Simulation summary

gaseous SnCl4(NHMe2), name: tetrachloro(dimethylamine)tin by G0W0@ωB97X-D3(BJ)//ωB97X-D3(BJ) (remark: not checked against measurements) -> electron binding energy of occupied level 14, numbered downward from the highest with degenerate levels taken together 18.4 eV, electron binding energy of occupied level 15, numbered downward from the highest with degenerate levels taken together 22.6 eV, electron binding energy of occupied level 16, numbered downward from the highest with degenerate levels taken together 24.1 eV, electron binding energy of occupied level 17, numbered downward from the highest with degenerate levels taken together 24.2 eV, electron binding energy of occupied level 18, numbered downward from the highest with degenerate levels taken together 24.8 eV, electron binding energy of occupied level 19, numbered downward from the highest with degenerate levels taken together 25.4 eV
gaseous Zn(acac)2, name: bis(acetylacetonato)zinc by G0W0@ωB97X-D3(BJ)//ωB97X-D3(BJ) (remark: not checked against measurements) -> electron binding energy of occupied level 14, numbered downward from the highest with degenerate levels taken together 14.9 eV, electron binding energy of occupied level 15, numbered downward from the highest with degenerate levels taken together 15.0 eV, electron binding energy of occupied level 16, numbered downward from the highest with degenerate levels taken together 15.4 eV, electron binding energy of occupied level 17, numbered downward from the highest with degenerate levels taken together 15.5 eV, electron binding energy of occupied level 18, numbered downward from the highest with degenerate levels taken together 16.1 eV, electron binding energy of occupied level 19, numbered downward from the highest with degenerate levels taken together 16.1 eV
gaseous Ga(MeCp), name: (methylcyclopentadienyl)gallium by G0W0@ωB97X-D3(BJ)//ωB97X-D3(BJ) (remark: not checked against measurements) -> electron binding energy of occupied level 14, numbered downward from the highest with degenerate levels taken together 22.3 eV, electron binding energy of occupied level 15, numbered downward from the highest with degenerate levels taken together 24.0 eV, electron binding energy of occupied level 16, numbered downward from the highest with degenerate levels taken together 24.9 eV, electron binding energy of occupied level 17, numbered downward from the highest with degenerate levels taken together 25.1 eV, electron binding energy of occupied level 18, numbered downward from the highest with degenerate levels taken together 27.0 eV